First-principles data

ScZr$_3$C$_2$S$_2$ (P3m1)
functional: r²SCAN
lightness (L*): 68
a*: 2
CIELAB yellow-blue coordinate b*: -2
CIELAB chroma: 3

CrAl$_7$ (Fm$\bar{3}$m)
functional: r²SCAN
mean atomic volume: 16 Å3/atom

Sc$_5$Ni$_4$Ge$_4$Si$_2$ (Immm)
functional: r²SCAN
PDOS(E$_F$) of scandium 3d orbitals per eV per atom of Sc: 0.50
PDOS(E$_F$) of nickel 3d orbitals per eV per atom of Ni: 0.29
PDOS(E$_F$) of germanium 4s orbitals per eV per atom of Ge: 0.010
PDOS(E$_F$) of germanium 4p orbitals per eV per atom of Ge: 0.16
PDOS(E$_F$) of silicon 3p orbitals per eV per atom of Si: 0.089

Tl$_3$YSb$_2$S$_6$ (C2/m)
functional: HSE06
calculated bandgap energy: 1.3 eV